In6ClBr5 in No. 12 was studied in r²SCAN, where its mean first-shell distance at the In site equals 3.597 Å.